Calculated properties

When the SeO + Br⁺ + 2e⁻ channel in the electron ionization of gas-phase SeOBr is calculated with r2SCAN-D4//ωB97X-D3(BJ) (remark: not checked against measurements), the thermodynamic threshold energy at 0 K is 13.77 eV.
When the gas-phase dissociative ionization e⁻ + MoO2(NMe2) → MoO(NMe2) + O⁺ + 2 e⁻ is calculated with B2GP-PLYP-D3(BJ)//ωB97X-D3(BJ) (remark: not checked against measurements), the thermodynamic threshold energy at 0 K is 20.53 eV.
We ran B2GP-PLYP-D3(BJ)//ωB97X-D3(BJ) on the ScH(OH)⁺ + H + 2e⁻ channel in electron ionization of gaseous ScH₂(OH) (remark: not checked against measurements) and found that its thermodynamic threshold energy at 0 K is 9.34 eV.
We ran ωB97M-V//ωB97X-D3(BJ) on the gas-phase dissociative ionization e⁻ + ZnCp2 → ZnCp⁺ + Cp + 2 e⁻ (remark: not checked against measurements) and found that its thermodynamic threshold energy at 0 K is 9.97 eV.
We ran ωB97M-V//ωB97X-D3(BJ) on the gas-phase dissociative electron attachment e⁻ + Ta(OEt)5 → Ta(OEt)4⁻ + OEt (remark: not checked against measurements; a structure keeps a stray imaginary mode) and found that its thermodynamic threshold energy at 0 K is 3.66 eV.
We ran ωB97M-V//ωB97X-D3(BJ) on the gas-phase dissociative ionization e⁻ + SnMe(NMe2)2 → Sn(NMe2)2 + CH3⁺ + 2 e⁻ (remark: not checked against measurements) and found that its thermodynamic threshold energy at 0 K is 10.69 eV.
We ran PBE0-D3(BJ)//ωB97X-D3(BJ) on the reaction HfCl(OH)(g) + e⁻ → HfCl⁺(g) + OH(g) + 2e⁻ (remark: not checked against measurements; the spin-orbit correction may lower a closed shell slightly too much) and found that its thermodynamic threshold energy at 0 K is 12.52 eV.
We ran CCSD(T)//ωB97X-D3(BJ) on electron-attachment-induced C₂H₄ loss from gas-phase AlCl₃(C₂H₄) giving AlCl₃⁻ (remark: not checked against measurements) and found that its thermodynamic threshold energy at 0 K is -0.82 eV.
When the gas-phase dissociative electron attachment e⁻ + AlHCl2 → AlCl2 + H⁻ is calculated with B2GP-PLYP-D3(BJ)//ωB97X-D3(BJ) (remark: not checked against measurements), the thermodynamic threshold energy at 0 K is 2.96 eV.
When the gas-phase dissociative electron attachment e⁻ + PH2Me → PHMe⁻ + H is calculated with PBE0-D3(BJ)//ωB97X-D3(BJ) (remark: not checked against measurements), the thermodynamic threshold energy at 0 K is 2.53 eV.
We ran ωB97M-V//ωB97X-D3(BJ) on SiCl₃⁻ formation by electron attachment to gas-phase SiCl₄ with loss of a neutral chlorine atom (remark: not checked against measurements) and found that its thermodynamic threshold energy at 0 K is 1.71 eV.
When the electron-induced heterolytic cleavage RuI₂(CO) → RuI(CO)⁺ + I⁻ in the gas phase is calculated with r2SCAN-D4//ωB97X-D3(BJ) (remark: not checked against measurements), the thermodynamic threshold energy at 0 K is 7.71 eV.
When the gas-phase dissociative ionization e⁻ + nHexNH2 → CH3CH2CH2CH2CH2CH2 + NH2⁺ + 2 e⁻ (parent molecule: hexylamine) is calculated with B2GP-PLYP-D3(BJ)//ωB97X-D3(BJ) (remark: this method's mean absolute error is over its lab check's limit), the thermodynamic threshold energy at 0 K is 14.60 eV.
We ran PBE0-D3(BJ)//ωB97X-D3(BJ) on the gas-phase dissociative ionization e⁻ + Ni(CO)2(PF3) → Ni(CO)2 + PF3⁺ + 2 e⁻ (remark: not checked against measurements) and found that its thermodynamic threshold energy at 0 K is 12.50 eV.
We ran CCSD(T)//ωB97X-D3(BJ) on the InF⁺ + F + 2e⁻ channel in electron ionization of gaseous InF₂ (remark: not checked against measurements) and found that its thermodynamic threshold energy at 0 K is 12.58 eV.
We ran CCSD(T)//ωB97X-D3(BJ) on ion-pair production in the gas phase (e + Y(SiH₃)Cl₂ → YCl₂⁺ + SiH₃⁻ + e) (remark: not checked against measurements) and found that its thermodynamic threshold energy at 0 K is 7.74 eV.
When dissociative ionization of gaseous Ta(OH)₄ by electron impact to give Ta(OH)₃ + OH⁺ + 2 e⁻ is calculated with r2SCAN-D4//ωB97X-D3(BJ) (remark: not checked against measurements), the thermodynamic threshold energy at 0 K is 17.63 eV.
When the gas-phase dissociative electron attachment e⁻ + InMe2(OH) → InMe2⁻ + OH is calculated with CCSD(T)//ωB97X-D3(BJ) (remark: not checked against measurements), the thermodynamic threshold energy at 0 K is 2.73 eV.
We ran r2SCAN-D4//ωB97X-D3(BJ) on dissociative electron attachment to gas-phase C₂Cl₄ yielding Cl⁻ and CCl₂CCl (parent molecule: tetrachloroethylene) (remark: not checked against measurements) and found that its thermodynamic threshold energy at 0 K is 0.08 eV.
We ran ωB97M-V//ωB97X-D3(BJ) on dissociative ionization of gaseous Fe(PF₃)₂ by electron impact to give Fe(PF₃) + PF₃⁺ + 2 e⁻ (remark: not checked against measurements; a ground state's spin is unsure) and found that its thermodynamic threshold energy at 0 K is 12.46 eV.
When LiCl(g) + e⁻ → Li(g) + Cl⁻(g) is calculated with r2SCAN-D4//ωB97X-D3(BJ) (remark: not checked against measurements), the thermodynamic threshold energy at 0 K is 1.16 eV.
When the gas-phase dissociative electron attachment e⁻ + ClF → Cl + F⁻ is calculated with ωB97M-V//ωB97X-D3(BJ) (remark: not checked against measurements), the thermodynamic threshold energy at 0 K is -0.69 eV.
When the electron-induced heterolytic cleavage AsClBr₂ → AsClBr⁺ + Br⁻ in the gas phase is calculated with CCSD(T)//ωB97X-D3(BJ) (remark: not checked against measurements), the thermodynamic threshold energy at 0 K is 7.73 eV.
We ran r2SCAN-D4//ωB97X-D3(BJ) on dissociative ionization of gaseous Ir(C₂H₄)₂ by electron impact to give Ir(C₂H₄) + C₂H₄⁺ + 2 e⁻ (remark: not checked against measurements) and found that its thermodynamic threshold energy at 0 K is 12.63 eV.
We ran B2GP-PLYP-D3(BJ)//ωB97X-D3(BJ) on WHF₂⁻ formation by electron attachment to gas-phase WH₂F₂ with loss of a neutral hydrogen atom (remark: not checked against measurements; a ground state's spin is unsure) and found that its thermodynamic threshold energy at 0 K is 1.76 eV.
We ran B2GP-PLYP-D3(BJ)//ωB97X-D3(BJ) on the gas-phase dissociative electron attachment e⁻ + RuCpEt → RuCp + C2H5⁻ (remark: not checked against measurements) and found that its thermodynamic threshold energy at 0 K is 3.54 eV.
We ran PBE0-D3(BJ)//ωB97X-D3(BJ) on the gas-phase dissociative electron attachment e⁻ + Sn(nBu)Cl2 → SnCl2⁻ + nBu (remark: not checked against measurements) and found that its thermodynamic threshold energy at 0 K is -0.69 eV.
When the ReCl⁺ + O + 2e⁻ channel in electron ionization of gaseous ReOCl is calculated with B2GP-PLYP-D3(BJ)//ωB97X-D3(BJ) (remark: not checked against measurements; includes a large, rough spin-orbit shift), the thermodynamic threshold energy at 0 K is 14.79 eV.
We ran B2GP-PLYP-D3(BJ)//ωB97X-D3(BJ) on the gas-phase dissociative electron attachment e⁻ + GaBr3(NHMe2) → GaBr2(NHMe2)⁻ + Br (remark: not checked against measurements) and found that its thermodynamic threshold energy at 0 K is 1.58 eV.
We ran PBE0-D3(BJ)//ωB97X-D3(BJ) on the gas-phase dissociative ionization e⁻ + ReOF5 → ReF5⁺ + O + 2 e⁻ (remark: not checked against measurements) and found that its thermodynamic threshold energy at 0 K is 15.05 eV.
When the gas-phase dissociative ionization e⁻ + BH(NHMe)2 → BH(NHMe) + NHMe⁺ (rearranged) + 2 e⁻ is calculated with r2SCAN-D4//ωB97X-D3(BJ) (remark: not checked against measurements), the thermodynamic threshold energy at 0 K is 11.08 eV.
When dissociative ionization of gaseous La(NH₂)₃ by electron impact to give La(NH₂)₂ + NH₂⁺ + 2 e⁻ is calculated with CCSD(T)//ωB97X-D3(BJ) (remark: not checked against measurements), the thermodynamic threshold energy at 0 K is 15.12 eV.